The band of the symmetric C-H stretch of CH3 bonded to Ga (2 modes per cell) at the reacting site after the step O-SiMe3* + GaMe3 → O-GaMe2* + SiMe4 (earlier: SiMe3(NMe2) binds at O-H and loses NMe2 as HNMe2) on OH-terminated α-cristobalite SiO2(101) with 4.9 single Si-OH groups per nm² (1.6 nm² cell) was studied in r2SCAN+rVV10 (remark: such values missed their lab check in r2SCAN+rVV10; the product may have lower forms), where its intensity-weighted ⟨ν̃_harm⟩ equals 3024 cm^-1, its band position with Morse anharmonic correction equals 2897 cm^-1 and its harmonic frequency of the deuterated isotopologue (D replacing H) equals 2170 cm^-1.

Be on Ga's site at the Sb core of the 30° Shockley partial in GaSb (F-43m) (Burgers vector 1/6⟨112⟩, line along ⟨110⟩, glide plane (111), core structure: glide set, with its core atoms paired along the line, one defect per 17.3 Å of line) was studied in r²SCAN, where its dNN(Be) at the dislocation core, q = -1 equals 2.43 angstrom, its Löwdin charge on Be at the dislocation core in charge state -1 equals 1.30 e, its distance r from the core center, most stable site, charge state -1 equals 2.2 angstrom and its excess Voronoi volume, in the undecorated dislocation core, of the lowest-energy site for defect charge -1 equals -0.8 %.

Within r²SCAN, an O atom (bonded to 2 In, 1 Ga and 1 Zn; 2.88 Å from the defect) at an O vacancy holding one H (charge -1; as H on metal; the missing O was bonded to 2 Ga and 1 Zn; nearest metals Ga at 1.5 Å, Ga at 1.5 Å, Zn at 2.1 Å, Zn at 3.5 Å and Zn at 3.6 Å) in amorphous phase of In-Ga-Zn-O with 1:4:1 cation stoichiometry (remark: such values missed their lab check; a learned potential made the glass; metals trap two of the electrons, and in HSE06 such forms are almost never as stable as charge +1) is found to have a ¹⁷O NMR quadrupolar coupling parameter C_Q of 1.98 MHz and an EFG asymmetry parameter η of 0.67.

Nickel incorporated on the tin sublattice (Ni_Sn) in rutile tin dioxide (P42/mnm, no. 136) (charge +1, spin 1/2, about C2v symmetry, nucleus: Sn with 6 O at 2.02 to 2.30 Å, 2.3 Å from the atom with the most spin, mean of 2 alike) was studied in PBEsol on HSE06 geometries, where its ∫(ρ↑ − ρ↓) dV over the atom's Voronoi cell equals -0.004 electrons.

An In atom (with a share of the trapped electrons; neighbours O at 2.09, 2.10 and 2.18 Å; nearest metal In at 2.96 Å; 3.32 Å from the defect) at interstitial H (charge -1; as a hydroxyl; nearest metals Zn at 2.6 Å, Zn at 2.6 Å, In at 2.7 Å, In at 2.7 Å and Zn at 3.0 Å) in amorphous In-Zn-O with In:Zn = 1:1 was studied in LAK on r2SCAN geometries (remark: such values missed their lab check, which had only other elements; a learned potential made the glass; it may ionize in a larger cell; metals trap two of the electrons, and in HSE06 such forms are almost never as stable as charge +1; includes a lasting rearrangement of the glass; the sign means little, as η is near 1), where its nuclear quadrupole interaction constant C_Q(¹¹⁵In) equals 195 MHz and its EFG asymmetry parameter η equals 0.96.

Within GGA-PBEsol, orthorhombic antipolar ZrO2 (space group No. 61, Pbca) containing beryllium on 3.12% of its cation sites and charge-balancing oxygen vacancies on 1.56% of its O sites (clamped to the polar phase's (001) plane at +2% biaxial strain, in its own lowest orientation, one quasi-random Zr31BeO63 cell) (remark: not checked against measurements) is found to have a min(apc, bpc, cpc) of 4.932 angstrom, a bpc (apc ≤ bpc ≤ cpc) of 5.170 angstrom and a longest pseudocubic lattice parameter of 5.358 angstrom.

gaseous Al(NCO)2 (name: bis(isocyanato)aluminium) was studied in binary-encounter-Bethe (BEB) theory on G0W0 levels//ωB97X-D3(BJ) (remark: not checked against measurements), where its ionization rate constant Kiz for Maxwellian electrons at Te = 2 eV equals 2.5e-16 m³/s, its ionization rate constant Kiz for Maxwellian electrons at Te = 3 eV equals 2.1e-15 m³/s, its ionization rate constant Kiz for Maxwellian electrons at Te = 5 eV equals 1.4e-14 m³/s and its ionization rate constant Kiz for Maxwellian electrons at Te = 10 eV equals 7.4e-14 m³/s.

interstitial C at the coincidence interface of Al3Sc(111) with N-terminated WC-type TaN(0001) (one solute atom per 0.87 nm², matched at 1:4 surface cells, rotated by 0°, TaN strained by -1.6% and -1.6%) was studied in GGA-PBEsol (remark: not checked against measurements; an idealized interface, with no sites tried inside the TaN), where its segregation energy at the most stable site, relative to an interstitial site in bulk Al3Sc (negative = favourable) equals -0.08 eV.

Within r²SCAN, C54 TiSi2 with Ni substituted on Ti sites at the (131) twin boundary (substituting for Ti 2.6 Å from the boundary plane, one solute atom per 0.73 nm², with a the shortest axis and c the longest) (remark: not checked against measurements) is found to have a segregation energy relative to a substitutional site in bulk TiSi2 (negative = favorable segregation) of 0.14 eV.

Within optB88-vdW//rev-vdW-DF2, the next CH3 adsorbed on the (10-15) face of ruthenium with an existing adlayer of 7.4 CH3/nm² (1.35 nm² cell) (remark: the same calculation in rev-vdW-DF2 missed its lab check on clean surfaces) is found to have an E_ads (negative if bound) of -1.67 eV and a shift in adsorption energy vs. the clean surface (positive if weaker) of 0.89 eV.

Within r2SCAN+rVV10, the etch step (*N)3SiF + H(g) → (*N)2SiHF + *N• (H• breaking the Si-N back bond, from the Si side) on amorphous Si3N4 with 4.3 × 10¹⁴ F/cm² and 4.3 × 10¹⁴ NH/cm² (at a site with one Si that starts bonded to F at 1.58, N at 1.73, N at 1.77 and N at 1.80 Å, whose 1.80 Å bond breaks, 1.16 nm² cell) (remark: this method missed its lab check on barriers; a lower path may exist; its edge-sharing tetrahedra may be unusually reactive; one patch of a glass that a learned potential made; one site of one small amorphous model; semilocal DFT tends to lower or remove radicals' barriers; the surface is metastable, as it has a lower form) is found to have an intrinsic activation barrier (referenced to the adsorbed reactants) of 0.47 eV, a ΔETS vs. isolated reactants of 0.30 eV, a ΔE‡_rev of 0.91 eV and an overall reaction barrier, taken as the greatest climb from any state to one after it of 0.47 eV.

Within HSE06 on r2SCAN+rVV10 geometries, perovskite-phase BaTiO3 ((001) film clamped to the lattice of LaNiO3, space group P4mm) (remark: not checked against measurements) is found to have a computed band gap Eg of 3.50 eV.

Within DD-PBE0 on r2SCAN+rVV10 geometries, rutile TiO2 with 1 Sc for Ti and 1 interstitial Li in 16 formula units (lowest arrangement found, stress-free, space group P1) (remark: not checked against measurements; the rutile cell can't hold a distortion that may lower it) is found to have a computed band gap Eg of 3.18 eV.

Within LC-ωPBE-D3(BJ)/SMD//B3LYP-D4, aqueous Ge–N bond cleavage by HF and H3O⁺ in the GeF3-NHGe(OH)3 cluster model of an oxidized germanium nitride surface (3 further explicit waters, etchant at 1 mol/L, its parts already together, associative path) (remark: this method missed its lab check; the change with temperature is unreliable; rough, as its top isn't a saddle) is found to have a log10 of the pseudo-first-order Eyring rate constant per bond in s⁻¹ at 80 °C and 1 mol/L preassociated etchant of 5.8.

Within PBEsol on r2SCAN+rVV10 geometries, a slab model of the orthorhombic Pca21 HfO2 (010) surface (free-standing, 6 cation layers) (polar axis c, with 2 NH3 taken up on each face per 26 Å² cell) (remark: not checked against measurements) is found to have a surface formation energy (mean of both faces, relative to the crystal and free NH3 at 0 K) of 0.34 J m-2 and a relative energy ΔE taking the bulk m-phase (P21/c) and isolated NH3 at 0 K as zero of 152.3 meV per cation.

Within ωB97M-V//ωB97X-D3(BJ), the gas-phase fragmentation [SeH(NiPr2)]⁻ (weakly associated fragments) → [Se(NiPr2)]⁻ + H (remark: not checked against measurements) is found to have a ΔE of dissociation at 0 K of 1.92 eV.